Computed values

r²SCAN+rVV10 predicts that a substrate-free Hf₀.₅Zr₀.₅O₂ film with a thickness of 2 cation layers, cut parallel to the (111) plane of the polar Pca21 crystal (bare slab with optimized in-plane lattice, c as the polar axis, Hf planes alternating with Zr planes, areas and positive/negative faces defined as cut) (remark: not checked against measurements; the film left that phase as it relaxed, and what it became depends on the search) has an ECoN in cation layer 1 (numbered from the positive face of the polarization) of 6.7 and an ECoN in cation layer 2 (numbered from the positive face of the polarization) of 6.6.
r²SCAN+rVV10 predicts that a free-standing (001) film of 6 cation layers cut from antipolar orthorhombic (Pbca) HfO2 (indexed on a 10.0 × 5.2 × 5.0 Å cell, bare) (remark: not checked against measurements) has an effective coordination number (ECN) in cation layer 1 from the surface, top and bottom averaged of 5.6, an effective coordination number (ECN) in cation layer 2 from the surface, top and bottom averaged of 6.7 and an effective coordination number (ECN) in cation layer 3 from the surface, top and bottom averaged of 6.8.
r²SCAN+rVV10 gives a free-standing (111) slab of cubic (Fm-3m) ZrO₂ with 4 cation layers (bare slab, symmetry preserved) (remark: not checked against measurements; keeps its phase only while its symmetry is held) an effective coordination number (ECN) in cation layer 1 from the surface, top and bottom averaged of 7.0 and an effective coordination number (ECN) in cation layer 2 from the surface, top and bottom averaged of 8.0.